Calculated properties

Q: What does RPBE ΔSCF on r2SCAN+rVV10 geometries give for a surface Ti atom (bonded to 5 N, and to C of the adsorbate; 0.1 Å below the adsorbate-free surface's top heavy atom; one of 4 alike) beside intact adsorbed CoCp(CO)2 on clean (100)-oriented TiN surface (coverage = 0.86/nm2) (remark: its lab check passed, but had no case like this; partly dissociated, with a bond stretched by over 18%; its calibration, in a metal, may not carry over)?
A: The core-level Ti 2p3/2 binding energy (from the Fermi level, calibrated to one measured line) is 454.89 eV.

Q: What does r2SCAN ΔSCF on r2SCAN+rVV10 geometries give for a surface Ti atom (bonded to 4 O, and to 2 N of the adsorbate; 1.4 Å below the adsorbate-free surface's top heavy atom) beside the adsorbed product of the step OH* + N2H4 → NHNH2* + H2O on hydroxylated anatase TiO₂(001) slab with 4.7 terminally bound OH per nm² of surface (coverage = 0.78/nm2) (remark: the real surface's full reconstruction is left out; its calibration, in a metal, may not carry over; the product may have lower forms; less sure for a transition metal in a compound)?
A: The core-level Ti 2p3/2 binding energy (from the vacuum level of the adsorbate-free surface, calibrated to one measured line) is 462.81 eV.